{"compound": "HgInUBr₆", "space_group": "P3̄1c", "method": "r2SCAN+U", "m*_DOS (electrons) [m₀]": 13, "N_C (300 K) [cm^-3]": 1.2e+21, "E(next same-spin CB) − E(lowest CB) [eV]": 0.00, "hole eff. mass [m₀]": 4.8, "hole DOS mass m_dh [m₀]": 4.3, "effective density of states for holes at T = 300 K [cm^-3]": 2.2e+20}
{"compound": "LaBi₃Mn₄O₁₂", "space_group": "Pm", "method": "r2SCAN+U", "m*_DOS (electrons) [m₀]": 1.4, "N_C (300 K) [cm^-3]": 4.2e+19, "E(next same-spin CB) − E(lowest CB) [eV]": 1.02, "separation between E_c↑ and E_c↓ [eV]": 2.07, "hole eff. mass [m₀]": 2.2, "hole DOS mass m_dh [m₀]": 3.2}
{"compound": "MgAs₂O₆", "space_group": "P3̄1m", "method": "r²SCAN", "m*_DOS (electrons) [m₀]": 0.40, "N_C (300 K) [cm^-3]": 6.3e+18, "CB1–CB2 separation [eV]": 1.92, "hole eff. mass [m₀]": 3.8, "hole DOS mass m_dh [m₀]": 16, "effective density of states for holes at T = 300 K [cm^-3]": 1.5e+21}
{"compound": "Li2ZnSiO4", "space_group": "Pmn21", "method": "r²SCAN", "m*_DOS (electrons) [m₀]": 0.46, "N_C (300 K) [cm^-3]": 7.9e+18, "CB1–CB2 separation [eV]": 2.62, "hole eff. mass [m₀]": 4.8, "hole DOS mass m_dh [m₀]": 6.4, "effective density of states for holes at T = 300 K [cm^-3]": 4.1e+20}
{"compound": "Rb₃ErY₂S₆", "space_group": "C2/m", "method": "r2SCAN+rVV10", "m*_DOS (electrons) [m₀]": 1.4, "N_C (300 K) [cm^-3]": 3.9e+19, "CB1–CB2 separation [eV]": 0.48, "hole eff. mass [m₀]": 0.93, "hole DOS mass m_dh [m₀]": 1.8, "effective density of states for holes at T = 300 K [cm^-3]": 6e+19}
{"compound": "Na₄LiNp₃N₈", "space_group": "R3̄m", "method": "r²SCAN", "m*_DOS (electrons) [m₀]": 30, "N_C (300 K) [cm^-3]": 4.1e+21, "E(next same-spin CB) − E(lowest CB) [eV]": 0.00, "hole eff. mass [m₀]": 3.1, "hole DOS mass m_dh [m₀]": 3.1, "effective density of states for holes at T = 300 K [cm^-3]": 1.3e+20}
{"compound": "C6H12N6O10Zn", "space_group": "P-1", "method": "r2SCAN+rVV10", "m*_DOS (electrons) [m₀]": 17, "N_C (300 K) [cm^-3]": 1.7e+21, "CB1–CB2 separation [eV]": 0.08, "hole eff. mass [m₀]": 2.6, "hole DOS mass m_dh [m₀]": 12, "effective density of states for holes at T = 300 K [cm^-3]": 1e+21}
{"compound": "Tl₂NiVF₆", "space_group": "Fm3̄m", "method": "r2SCAN+U", "m*_DOS (electrons) [m₀]": 1.2, "N_C (300 K) [cm^-3]": 3.3e+19, "E(next same-spin CB) − E(lowest CB) [eV]": 0.19, "separation between E_c↑ and E_c↓ [eV]": 0.23, "hole DOS mass m_dh [m₀]": 37, "effective density of states for holes at T = 300 K [cm^-3]": 5.6e+21}
{"compound": "SbAsTeSe₂", "space_group": "R3m", "method": "r2SCAN+rVV10", "m*_DOS (electrons) [m₀]": 0.12, "N_C (300 K) [cm^-3]": 1.1e+18, "CB1–CB2 separation [eV]": 0.47, "hole eff. mass [m₀]": 0.25, "hole DOS mass m_dh [m₀]": 0.25, "effective density of states for holes at T = 300 K [cm^-3]": 3.1e+18}
{"compound": "CaMg₅Sb₄", "space_group": "P3̄m1", "method": "r2SCAN+rVV10", "m*_DOS (electrons) [m₀]": 1.4, "N_C (300 K) [cm^-3]": 4.3e+19, "CB1–CB2 separation [eV]": 0.32, "hole eff. mass [m₀]": 0.30, "hole DOS mass m_dh [m₀]": 0.43, "effective density of states for holes at T = 300 K [cm^-3]": 7.1e+18}
{"compound": "MnScInSe₃", "space_group": "Cmcm", "method": "r2SCAN+rVV10", "m*_DOS (electrons) [m₀]": 2.9, "N_C (300 K) [cm^-3]": 1.2e+20, "E(next same-spin CB) − E(lowest CB) [eV]": 0.00, "hole eff. mass [m₀]": 0.72, "hole DOS mass m_dh [m₀]": 1.1, "effective density of states for holes at T = 300 K [cm^-3]": 2.9e+19}
{"compound": "La₄O₄SeS₂", "space_group": "Amm2", "method": "r²SCAN", "m*_DOS (electrons) [m₀]": 0.91, "N_C (300 K) [cm^-3]": 2.2e+19, "CB1–CB2 separation [eV]": 0.53, "hole eff. mass [m₀]": 1.2, "hole DOS mass m_dh [m₀]": 1.6, "effective density of states for holes at T = 300 K [cm^-3]": 5.1e+19}
{"compound": "Cs₂SnI₃Cl", "space_group": "Immm", "method": "r2SCAN+rVV10", "m*_DOS (electrons) [m₀]": 0.99, "N_C (300 K) [cm^-3]": 2.5e+19, "CB1–CB2 separation [eV]": 0.40, "hole eff. mass [m₀]": 0.16, "hole DOS mass m_dh [m₀]": 0.60, "effective density of states for holes at T = 300 K [cm^-3]": 1.2e+19}
{"compound": "RbEuCr₂O₈", "space_group": "C2/m", "method": "r²SCAN", "m*_DOS (electrons) [m₀]": 9.8, "N_C (300 K) [cm^-3]": 7.7e+20, "E(next same-spin CB) − E(lowest CB) [eV]": 1.96, "separation between E_c↑ and E_c↓ [eV]": 2.04, "hole eff. mass [m₀]": 11, "hole DOS mass m_dh [m₀]": 6.8}
{"compound": "Sr₄N₂ICl", "space_group": "R3̄m", "method": "r2SCAN+rVV10", "m*_DOS (electrons) [m₀]": 1.3, "N_C (300 K) [cm^-3]": 3.6e+19, "CB1–CB2 separation [eV]": 0.49, "hole eff. mass [m₀]": 13, "hole DOS mass m_dh [m₀]": 26, "effective density of states for holes at T = 300 K [cm^-3]": 3.3e+21}
{"compound": "NaMnPaSe4", "space_group": "Imma", "method": "r2SCAN+rVV10", "m*_DOS (electrons) [m₀]": 16, "N_C (300 K) [cm^-3]": 1.6e+21, "E(next same-spin CB) − E(lowest CB) [eV]": 0.00, "hole eff. mass [m₀]": 2.0, "hole DOS mass m_dh [m₀]": 5.9, "effective density of states for holes at T = 300 K [cm^-3]": 3.6e+20}
{"compound": "CsTlAg₂Cl₄", "space_group": "I222", "method": "r2SCAN+rVV10", "m*_DOS (electrons) [m₀]": 1.3, "N_C (300 K) [cm^-3]": 3.7e+19, "CB1–CB2 separation [eV]": 1.30, "hole eff. mass [m₀]": 0.79, "hole DOS mass m_dh [m₀]": 0.90, "effective density of states for holes at T = 300 K [cm^-3]": 2.1e+19}
{"compound": "Ag2PbRuCl8", "space_group": "P-1", "method": "r2SCAN+rVV10", "m*_DOS (electrons) [m₀]": 4.6, "N_C (300 K) [cm^-3]": 2.5e+20, "E(next same-spin CB) − E(lowest CB) [eV]": 0.16, "hole eff. mass [m₀]": 4.4, "hole DOS mass m_dh [m₀]": 5.4, "effective density of states for holes at T = 300 K [cm^-3]": 3.1e+20}
{"compound": "Mg₃(PO₄)₂·22H₂O", "space_group": "P1̄", "method": "r2SCAN+rVV10", "m*_DOS (electrons) [m₀]": 0.51, "N_C (300 K) [cm^-3]": 9.2e+18, "CB1–CB2 separation [eV]": 0.50, "hole DOS mass m_dh [m₀]": 23, "effective density of states for holes at T = 300 K [cm^-3]": 2.8e+21, "ΔE(VB1–VB2) [eV]": 0.00}
{"compound": "Ba₂CaO₂Cl₂", "space_group": "I4/mmm", "method": "r²SCAN", "m*_DOS (electrons) [m₀]": 0.55, "N_C (300 K) [cm^-3]": 1e+19, "CB1–CB2 separation [eV]": 0.44, "hole eff. mass [m₀]": 1.5, "hole DOS mass m_dh [m₀]": 5.0, "effective density of states for holes at T = 300 K [cm^-3]": 2.8e+20}
{"compound": "Cs₂KNpCl₆", "space_group": "R3̄m", "method": "r2SCAN+rVV10", "m*_DOS (electrons) [m₀]": 19, "N_C (300 K) [cm^-3]": 2.1e+21, "E(next same-spin CB) − E(lowest CB) [eV]": 0.13, "separation between E_c↑ and E_c↓ [eV]": 0.74, "hole DOS mass m_dh [m₀]": 11, "effective density of states for holes at T = 300 K [cm^-3]": 9.4e+20}
{"compound": "ordered Sr₀.₂Ca₀.₈S", "space_group": "C2/m", "method": "r²SCAN", "m*_DOS (electrons) [m₀]": 1.1, "N_C (300 K) [cm^-3]": 2.7e+19, "CB1–CB2 separation [eV]": 1.18, "hole eff. mass [m₀]": 0.91, "hole DOS mass m_dh [m₀]": 1.7, "effective density of states for holes at T = 300 K [cm^-3]": 5.6e+19}
{"compound": "K₂CdPb", "space_group": "Cmcm", "method": "r²SCAN", "m*_DOS (electrons) [m₀]": 0.75, "N_C (300 K) [cm^-3]": 1.6e+19, "CB1–CB2 separation [eV]": 0.33, "hole eff. mass [m₀]": 0.66, "hole DOS mass m_dh [m₀]": 0.78, "effective density of states for holes at T = 300 K [cm^-3]": 1.7e+19}
{"compound": "SmPN₃", "space_group": "C2/c", "method": "r²SCAN", "m*_DOS (electrons) [m₀]": 1.6, "N_C (300 K) [cm^-3]": 4.9e+19, "CB1–CB2 separation [eV]": 1.80, "hole eff. mass [m₀]": 1.4, "hole DOS mass m_dh [m₀]": 3.0, "effective density of states for holes at T = 300 K [cm^-3]": 1.3e+20}
{"compound": "Mn2O3F", "space_group": "Cmcm", "method": "r2SCAN+U", "m*_DOS (electrons) [m₀]": 0.48, "N_C (300 K) [cm^-3]": 8.3e+18, "E(next same-spin CB) − E(lowest CB) [eV]": 1.00, "separation between E_c↑ and E_c↓ [eV]": 1.88, "hole eff. mass [m₀]": 2.5, "hole DOS mass m_dh [m₀]": 5.2}
{"compound": "SrThAs2", "space_group": "R-3m", "method": "r2SCAN+rVV10", "m*_DOS (electrons) [m₀]": 0.83, "N_C (300 K) [cm^-3]": 1.9e+19, "CB1–CB2 separation [eV]": 1.78, "hole eff. mass [m₀]": 0.54, "hole DOS mass m_dh [m₀]": 0.91, "effective density of states for holes at T = 300 K [cm^-3]": 2.2e+19}
{"compound": "Ba3Si2As4", "space_group": "C2/c", "method": "r2SCAN+rVV10", "m*_DOS (electrons) [m₀]": 0.31, "N_C (300 K) [cm^-3]": 4.3e+18, "CB1–CB2 separation [eV]": 0.82, "hole eff. mass [m₀]": 0.81, "hole DOS mass m_dh [m₀]": 2.0, "effective density of states for holes at T = 300 K [cm^-3]": 7.2e+19}
{"compound": "RbK₂PuI₆", "space_group": "R3", "method": "r2SCAN+rVV10", "m*_DOS (electrons) [m₀]": 17, "N_C (300 K) [cm^-3]": 1.7e+21, "E(next same-spin CB) − E(lowest CB) [eV]": 0.01, "separation between E_c↑ and E_c↓ [eV]": 1.72, "hole DOS mass m_dh [m₀]": 18, "effective density of states for holes at T = 300 K [cm^-3]": 1.9e+21}
{"compound": "K₃YAc₂O₆", "space_group": "C2/m", "method": "r²SCAN", "m*_DOS (electrons) [m₀]": 0.45, "N_C (300 K) [cm^-3]": 7.7e+18, "CB1–CB2 separation [eV]": 1.07, "hole eff. mass [m₀]": 3.5, "hole DOS mass m_dh [m₀]": 12, "effective density of states for holes at T = 300 K [cm^-3]": 9.8e+20}
{"compound": "PbSnPoSe", "space_group": "R3m", "method": "r2SCAN+rVV10", "m*_DOS (electrons) [m₀]": 0.29, "N_C (300 K) [cm^-3]": 3.9e+18, "CB1–CB2 separation [eV]": 0.96, "hole eff. mass [m₀]": 0.11, "hole DOS mass m_dh [m₀]": 0.22, "effective density of states for holes at T = 300 K [cm^-3]": 2.6e+18}
{"compound": "Ba₄Sr₂La₂Co₄O₁₅", "space_group": "Cc", "method": "r2SCAN+U", "m*_DOS (electrons) [m₀]": 8.2, "N_C (300 K) [cm^-3]": 5.9e+20, "E(next same-spin CB) − E(lowest CB) [eV]": 0.00, "separation between E_c↑ and E_c↓ [eV]": 0.07, "hole eff. mass [m₀]": 20, "hole DOS mass m_dh [m₀]": 9.2}
{"compound": "NaMgMn2O4", "space_group": "P-1", "method": "r2SCAN+U", "m*_DOS (electrons) [m₀]": 5.7, "N_C (300 K) [cm^-3]": 3.4e+20, "E(next same-spin CB) − E(lowest CB) [eV]": 1.48, "hole eff. mass [m₀]": 2.1, "hole DOS mass m_dh [m₀]": 6.1, "effective density of states for holes at T = 300 K [cm^-3]": 3.8e+20}